Computed values

## MgSnO2(OH)2 (C2/m)
r²SCAN+rVV10 results
shear modulus μ: 42 GPa
Young's modulus: 110 GPa

## silver nickel cobalt oxide (AgNi2CoO6) (C2/m)
r²SCAN+U+rVV10 results
shear modulus μ: 40 GPa
Young's modulus: 106 GPa

## Ba4Ni3Cr(P2O7)4 (P1)
r²SCAN+U results
shear modulus μ: 26 GPa
Young's modulus: 67 GPa

## barium scandium oxide (Ba2Sc2O5) (Pc)
r2SCAN meta-GGA results
shear modulus μ: 52 GPa
Young's modulus: 134 GPa